Co2 Sc1 Ti4 Y1 (space group Pm)
functional: DFT (r2SCAN)
calculated band gap: 0.00 eV